Computed values

In7Sn3Bi2 [No. 10] was studied in r2SCAN, where its mean In Bader volume equals 26.9 Å3, its mean Sn Bader volume equals 28.4 Å3 and its mean Bi Bader volume equals 32.5 Å3. Y2Au4AlSi3 [P-4m2] was studied in r2SCAN, where its electron occupation of the 4d subshell per yttrium atom equals 2.2, its occupied Y 4d band center relative to the Fermi level equals -2.85 eV, its electron occupation of the 5d subshell per gold atom equals 9.5, its occupied Au 5d band center relative to the Fermi level equals -6.01 eV, its electron occupation of the 3p subshell per aluminum atom equals 2.3 and its occupied Al 3p band center relative to the Fermi level equals -4.28 eV. C7H7BBr2O4 [No. 2] was studied in r²SCAN+rVV10, where its valence-band separation Ev1 − Ev2 equals 0.30 eV. Cr3MnNi12 [No. 123] was studied in r2SCAN, where its magnetic moment equals 0.91 μB/atom.